Calculations on orthorhombic Sr$_2$HfS$_4$ (Pbam) with r2SCAN meta-GGA yield an ion-clamped dielectric constant of 5.39, a lowest zone-centre optical mode frequency of 20 cm-1 and a highest Γ-point phonon frequency including LO–TO splitting of 340 cm-1.
Calculations on trigonal CaNiTeO$_6$ (P312) with r2SCAN+U yield an ion-clamped dielectric constant of 4.91, a lowest zone-centre optical mode frequency of 186 cm-1 and a highest Γ-point phonon frequency including LO–TO splitting of 724 cm-1.